DFT results

crystal & space group & system & method & distance from the Ba atom to its nearest neighbour, As (charge +1) [Å] & displacement of the Ba atom from the lattice site (charge +1) [Å] & distance from the Ba atom to its nearest neighbour, As (charge 0) [Å] & displacement of the Ba atom from the lattice site (charge 0) [Å] & distance from the Ba atom to its nearest neighbour, As (charge -1) [Å] & displacement of the Ba atom from the lattice site (charge -1) [Å] \\
\hline
Al8SbAs7 & F-43m & Ba on Al's site, an ordered alloy, on the 16e site with 4 As neighbours at a mean 2.48 Å & DD-RSH-CAM & 2.93 & 1.02 & 2.95 & 0.85 & 2.99 & 0.47 \\